DFT results

Compound & Case & Theory & ⁴³Ca nuclear quadrupole coupling constant [MHz] & Spin density integrated over the atom's Voronoi cell [electrons] \\
\hline
corundum (alumina) & Hf$_\text{Al}$-Ca$_\text{Al}$ complex, charge +1, spin 1/2, about C1 symmetry, nucleus: Ca with 6 O at 2.06 to 2.41 Å, part of the defect, 4.07 Å from the atom with the most spin & r2SCAN on HSE06 geometries & -5.81 & 0.016 \\